Computed values

Task: estimate the r²SCAN result for neutral Al on the Co site (site 3 of 3) in Co6AlGe (P4/mmm) (periodic cell with 32 atoms).
Answer: average outward displacement of the defect's nearest neighbors 0.064 angstrom and greatest distance moved by any host atom 0.127 angstrom

Task: estimate the r2SCAN+D3(BJ) result for the (100) surface plane of K2MgGeS4 (C2) (10.6 Å thin film).
Answer: electron affinity χ 3.1 eV

Q: What does r²SCAN give for the (11-20) surface plane of Ti4SiC2As (P-6m2) (6.2 Å thin film)?
A: The ⟨d_NN⟩ is 2.142 angstrom, the geometric slab thickness excluding atomic radii is 5.490 angstrom and the minimum interatomic distance is 1.996 angstrom.

Task: estimate the HSE06 result for Cd substituting for Mg (4-fold site) in Mg2SiO4 (Cmc21) (1 in 20).
Answer: a-axis lattice constant 2.772 angstrom, unit-cell parameter b 9.421 angstrom, lattice parameter c 9.400 angstrom and ΔV_atom/V_atom 1.445 %

Q: What does GGA-PBEsol give for the (10-10) surface plane of C14 SmOs2 (13.7 Å thin film)?
A: The γ_surf is 2.0 J/m^2.

Q: What does GGA-PBEsol give for the (100) surface of LaCu2 (I41/amd) (11.9 Å film)?
A: The E_vac − E_F is 3.3 eV.

Q: What does HSE06 give for the (110) surface plane of Nb8Au (I4/mmm) (20.5 Å thin film) (remark: doubtful: it includes the strain energy of another functional's geometry)?
A: The γ_surf is 2.8 J/m^2.

Q: What does r2SCAN+SOC give for a neutral missing Ge atom (next to 2 Ni and 7 Pt) in Pt5NiGe3 (Cm) (periodic cell with 27 atoms)?
A: The DOS within ~0.4 eV of E_F is 0.517 states/eV per atom.

Q: What does GGA-PBEsol give for Br substituting for Te in Pd6SnTe2 (P31m) (1 in 12)?
A: The substitution energy E_sub is 0.9 eV.

Q: What does MACE-MPA-0 (machine-learned potential) give for Nb incorporated on the Al sublattice in NiAs-type aluminum arsenide (P63/mmc) (1-in-36 replacement)?
A: The substitution energy E_sub is -0.1 eV.

Q: What does PET-MAD-S 1.6 (machine-learned potential) give for the (101) surface plane of Ca3Ag2Zn (P4/mmm) (3.4 Å thin film)?
A: The γ_surf is 0.9 J/m^2.

Q: What does OFR2 give for Ir incorporated on the Ta sublattice in wolframite-type scandium tantalate (P2/c) (with 25% iridium)?
A: The computed largest gap near E_F is 1.929 eV and the computed occupied-unoccupied gap is 0.000 eV.

Task: estimate the r²SCAN result for the (101) surface plane of CoNi5 (P4/mmm) (7.1 Å thin film).
Answer: net magnetic moment μ 0.9 μ_B/atom

Q: What does r²SCAN give for the (001) surface plane of Ta3Ga2N (P4132) (7.0 Å thin film)?
A: The γ_surf is 2.3 J/m^2.

Task: estimate the r²SCAN result for N incorporated on the S sublattice (4-fold site) in Ag2V3S6Te (P-62m) (with 5.56% nitrogen).
Answer: DOS within ~0.4 eV of E_F 0.406 states/eV per atom

Task: estimate the PBEsol+SOC result for TbIr2Ge2 (P4/nmm).
Answer: DOS within ~0.2 eV of E_F 1.781 states/eV per atom, max. atomic spin moment m_s 5.673 Bohr magnetons and maximum on-site orbital magnetic moment (absolute value) 1.772 Bohr magnetons

Q: What does r²SCAN give for the (100) surface of BaCaZn (I4mm) (13.5 Å film)?
A: The E_vac − E_F is 2.7 eV.

Q: What does HISS give for the (10-10) surface of Sc3Ir2In3 (P-62m) (12.8 Å film)?
A: The computed energy gap is 0.0 eV.

Q: What does GGA-PBEsol give for Re incorporated on the Cu sublattice in L21 TiCu2Al (with 12.5% rhenium)?
A: The DOS within ~0.4 eV of E_F is 0.491 states/eV per atom.

Q: What does r²SCAN give for TiNbSb (I4mm)?
A: The volume per atom is 19 Å³ per atom.

Task: estimate the GGA-PBEsol result for Sb incorporated on the P sublattice (site 2 of 2) in CsP2H3O6 (P-1) (1-in-4 replacement).
Answer: computed largest gap near E_F 3.624 eV and computed occupied-unoccupied gap 3.624 eV

Q: What does HSE12s+SOC give for Bi incorporated on the Sb sublattice (site 3 of 3) in Ga6AlAs4Sb3 (Cm) (1-in-9 replacement)?
A: The computed occupied-unoccupied gap is 0.111 eV.

Task: estimate the TPSS result for K2SBr6 (Fm-3m).
Answer: electron band mass 0.38 m_0

Task: estimate the GGA-PBEsol result for Cl incorporated on the S sublattice (site 7 of 7) in Mg3Pb5S7Se (Cm) (1-in-21 replacement).
Answer: substitution energy E_sub -0.3 eV